{"formula": "amorphous In-Ga oxide (In:Ga = 3:1)", "case": "O atom (bonded to 2 In and 2 Ga at 1.91 to 2.27 Å), defect-free, quenched sample 1", "xc": "LAK on r²SCAN geometries", "remark": "such values missed their lab check; a learned potential made the glass", "¹⁷O quadrupolar coupling constant C_Q [MHz]": -2.00}
{"formula": "amorphous SiO2 with 4.1 OH/nm²", "case": "reaction [C2H3O2]* + CoCp2 → C5H5* + [C2H3O2]Co(C5H5) (CoCp2 = bis(cyclopentadienyl)cobalt) at a full inhibitor layer of acetic acid (bound by AcOH + OH* → C2H3O2* + H2O; 3.4 per nm²), less one molecule per cell,, 1.45 nm² supercell, gas pressure 10 Pa", "xc": "transition-state theory on rev-vdW-DF2//r²SCAN+rVV10", "remark": "not checked against measurements; a higher saddle may lie on the way; from a constrained structure, not a true saddle; one patch of a glass that a learned potential made; the slab has a lower form; with estimated vibrations", "log₁₀ of the net reaction rate per surface site (s⁻¹) at 150 °C, side reactions ignored": -19.7, "log₁₀ of the net reaction rate per surface site (s⁻¹) at 250 °C, side reactions ignored": -16.1, "log₁₀ of the net reaction rate per surface site (s⁻¹) at 350 °C, side reactions ignored": -13.7}
{"formula": "aqueous equilibrium [AgI2]⁻ + I⁻ ⇌ [AgI3]²⁻", "xc": "DLPNO-CCSD(T)/CBS//B3LYP-D4 plus ωB97M-V/SMD solvation with no outer waters", "remark": "the same calculation in ωB97M-V/SMD missed its lab check; the method's mean absolute error on like measurements is 9.5 log units", "base-10 logarithm of the binding constant K at 25 °C": 0.0}
{"formula": "gaseous GeBr4", "case": "name: germanium tetrabromide", "xc": "binary-encounter-Bethe (BEB) theory on Hartree-Fock orbitals with an ωB97M-V threshold", "remark": "not checked against measurements", "maximum total electron-impact ionization cross section [Å²]": 18.1, "electron energy at the ionization cross section maximum [eV]": 62}
{"formula": "tungsten substituting for gallium together with added hydrogen near the amorphous HfO2/amorphous InGa3Zn2O8 interface", "case": "1.5 Å deep in a-InGa3Zn2O8, measured from interface 1", "xc": "HSE", "remark": "one site in one model; one charge is only metastable; includes a wider rearrangement of the stack; this method missed its lab check", "thermodynamic transition level ε(+3/+2) relative to the valence band maximum of amorphous InGa3Zn2O8 [eV]": 3.97, "thermodynamic transition level ε(+1/0) relative to the valence band maximum of amorphous InGa3Zn2O8 [eV]": 4.28}
{"formula": "amorphous InGaZnO4", "case": "O atom (neighbours Ga at 1.93 Å (which has 5 O), In at 2.22 Å (5 O), In at 2.27 Å (4 O), In at 2.34 Å (6 O); 2.65 Å from the defect) at an O vacancy (charge +1; the missing O was bonded to 1 In and 3 Zn; nearest metals Zn at 2.0 Å, In at 2.1 Å, Zn at 2.2 Å, Zn at 2.5 Å and Zn at 3.4 Å)", "xc": "HSE06 on r²SCAN geometries", "remark": "not checked against measurements; a learned potential made the glass; it may ionize in a larger cell; this form is never the stable one in HSE06", "one-third of the trace of the ¹⁷O hyperfine tensor [MHz]": -95.0, "principal ¹⁷O hyperfine coupling constant of smallest magnitude [MHz]": -85.0, "intermediate-magnitude principal value of the ¹⁷O hyperfine tensor [MHz]": -85.0, "¹⁷O hyperfine principal value (largest in magnitude) [MHz]": -115}
{"formula": "bare TiSi2 (001) substrate (C54 phase)", "case": "O atom (bonded to Mo, and to Si and Ti of the surface) of intact adsorbed MoO2Cl2, adsorbate coverage of 0.64 per nm²", "xc": "RPBE ΔSCF on r²SCAN+rVV10 geometries", "remark": "not checked against measurements; the thin slab distorts; the surface is metastable, as it has a lower form; partly dissociated, with a bond stretched by over 18%; at best metastable, as a reacted form is lower", "O 1s binding energy plus the adsorbate-free surface's work function minus the 1s binding energy of O bonded to Mo in gaseous MoO2Cl2 [eV]": -4.56}
{"formula": "gaseous CHF2⁻", "case": "singlet, anion of: difluoromethyl radical", "xc": "ωB97X-D3(BJ)", "distance between the carbon and hydrogen atoms [Å]": 1.119, "C–F distance (center to ligand) [Å]": 1.464, "θ_F-C-F [degrees]": 101, "F-C-H bond angle [degrees]": 99}
{"formula": "gas-phase dissociation SiMe3(nPr) → SiMe2(nPr) + CH3", "xc": "PBE0-D3(BJ)//ωB97X-D3(BJ)", "remark": "not checked against measurements", "energy required to break the bond at T = 0 K [eV]": 3.80}
{"formula": "Si(111) with every atop Si site capped by one H atom", "case": "ordered monolayer of the alkene C13H26 (Si-H* + R-CH=CH2 → Si-CH2CH2R*, R = undecyl), areal density 3.91 nm⁻², 2-molecule supercell", "xc": "optB88-vdW on rev-vdW-DF2 geometries", "remark": "this kind of calculation missed its lab check; such changes were mostly too negative", "ΔWF upon coating (vacuum-level offset, band bending not included) [eV]": -0.66}
{"formula": "baddeleyite-type hafnium(IV) oxide", "case": "complex formed by an O vacancy and La replacing Hf (VO–LaHf), O site in a shell of 3 Hf, mean radius 2.08 Å, charge states 0 and -1 with net moments of 1 μB and 0 μB respectively", "xc": "DD-r²SCAN", "(−/0) defect level above the top of the valence band [eV]": 5.12, "(−/0) defect level below the bottom of the conduction band [eV]": 1.46}
{"formula": "amorphous indium gallium zinc oxide with an atomic ratio of In:Ga:Zn = 1:2:1", "case": "Ga atom (with a share of the trapped electrons; neighbours O at 1.83, 1.90 and 1.91 Å; nearest metal In at 2.64 Å; 2.0 Å from the defect) at an O vacancy (charge 0; the missing O was bonded to 3 In and 1 Ga; nearest metals In at 1.3 Å, Ga at 2.0 Å, In at 2.4 Å, In at 2.5 Å and Zn at 3.1 Å)", "xc": "LAK on r²SCAN geometries", "remark": "such values missed their lab check; a learned potential made the glass", "⁷¹Ga C_Q [MHz]": 19.3, "EFG asymmetry parameter η": 0.26}